First-principles data

At the r2SCAN molecular dynamics level, the recoil ejection of SiF from the surface of Cl-terminated Si(100)-(2×1) (initially one Cl per dimer atom) with 0.8 Cl atoms per nm² replaced by F (kick along the outward normal to the group SiF as a whole, which has 3 Si-Si bonds to the surface and whose Si lies 1.95 Å below the highest atom, 1.18 nm² cell at 0 K, one trajectory after a recoil of 8.288 eV) shows a rise of the SiF (at 9.09 fs) of 0.52 Å, a rise of the SiF (at 19.07 fs) of 1.02 Å, a rise of the SiF (at 31.17 fs) of 1.51 Å, a rise of the SiF (at 46.39 fs) of 2.01 Å, a rise of the SiF (at 64.98 fs) of 2.56 Å and a rise of the SiF (at 82.83 fs) of 3.03 Å.